crystal	case	theory	remark	W_sep,min [J/m^2]
the Pd3Si-terminated Fe2P-type Pd2Si(0001) / 7.4 Cl atoms per nm² / Pd3Si2-terminated Fe2P-type Pd2Si(0001) junction	listed from the bottom up, close-packed rows parallel, the two leads aligned	r2SCAN	this method missed its lab check; an idealized interface; the parted faces rebuild	0.57